DFT results

Crystal  Case  Theory  Remark  Result
amorphous In-Ga-Zn oxide (In:Ga:Zn = 1:2:1)  O atom (bonded to 1 In, 2 Ga and 1 Zn at 1.88 to 2.30 Å), defect-free, quenched sample 6  r²SCAN with semicore states  such values missed their lab check; a learned potential made the glass  ¹⁷O NMR quadrupolar coupling parameter C_Q -3.18 MHz
amorphous Ga-Zn oxide (Ga:Zn = 1:1)  O atom (bonded to 3 Ga; 3.98 Å from the defect) at interstitial H (charge -1; as H on metal; nearest metals Zn at 1.6 Å, Zn at 1.7 Å, Ga at 3.2 Å, Ga at 3.2 Å and Ga at 3.5 Å)  r2SCAN  such values missed their lab check; a learned potential made the glass; usually not the lowest form at this charge; includes a lasting rearrangement of the glass  ¹⁷O NMR quadrupolar coupling parameter C_Q 5.33 MHz; electric field gradient asymmetry parameter 0.32
amorphous In-Ga-Zn oxide (In:Ga:Zn = 3:2:1)  O atom (bonded to 3 In and 1 Ga; 3.64 Å from the defect) at an O vacancy (charge +2; the missing O was bonded to 3 In and 1 Ga; nearest metals In at 2.3 Å, In at 2.4 Å, Ga at 2.4 Å, In at 2.5 Å and Ga at 3.7 Å)  HSE06 on r²SCAN geometries  such values missed their lab check; a learned potential made the glass  ¹⁷O NMR quadrupolar coupling parameter C_Q 4.37 MHz
amorphous oxide with a metal composition of In:Ga:Zn = 3:1:1  O atom (bonded to 3 In and 1 Zn; 3.05 Å from the defect) at an O vacancy with one H 2.2 Å away (charge -1; as H on metal; the missing O was bonded to 2 In and 1 Zn; the metals nearest to the vacant site are In at 1.6 Å, Zn at 1.7 Å, In at 2.4 Å, Ga at 3.3 Å and In at 3.5 Å)  LAK on r²SCAN geometries  such values missed their lab check; a learned potential made the glass; it may ionize in a larger cell; metals trap two of the electrons, and in HSE06 such forms are almost never as stable as charge +1  ¹⁷O NMR quadrupolar coupling parameter C_Q -3.23 MHz